First-principles data

Sn<sub>3</sub>S<sub>2</sub>Br<sub>2</sub> [No. 12] by r²SCAN+rVV10 -> calculated Kane energy parameter of the lowest vertical band-to-band transition 1.20 eV
YKO<sub>2</sub> [No. 227] by r²SCAN -> density 4.24 g/cm³, decomposition energy ΔE<sub>d</sub> (compound minus competing phases) 48 meV per atom, atomization energy per atom 5.63 eV atom⁻¹
PdTa<sub>2</sub>S<sub>6</sub> [No. 12] by vdW-DF3-opt2 -> net magnetization 0.00 μ_B/atom
PdZn<sub>4</sub>O<sub>5</sub> [No. 131] by r²SCAN -> formation energy -1.40 eV atom⁻¹
AlSb by an optimally tuned hybrid (PBE-based) -> tuned fraction of short-range exact exchange 26.6 %, WF spread Ω for the orbital used to tune the hybrid 3.82 Å²
RbGaSe2 [C2/c], temperature: 300 by Boltzmann equation in r²SCAN -> directionally averaged lattice contribution to the thermal conductivity at 300 K (DFT, r2SCAN) 0.66 W m-1 K-1, smallest principal value of the lattice thermal conductivity tensor at 300 K from the Boltzmann transport equation with r²SCAN 0.26 W m-1 K-1, lattice thermal conductivity anisotropy ratio κ<sub>max</sub>/κ<sub>min</sub> at 300 K (BTE, r2SCAN) 5.63, average relative linewidth ⟨Γ/ω⟩ at 300 K from the r2SCAN phonon Boltzmann equation 7.9 %, wave-like tunneling fraction of the lattice thermal conductivity at 300 K from the Boltzmann transport equation with r2SCAN 16 %
Pd<sub>2</sub>B [No. 164] by r²SCAN -> formation energy -0.18 eV atom⁻¹
Cs2TiBr6 [Fm-3m] by r²SCAN -> net magnetization 0.00 μ_B/atom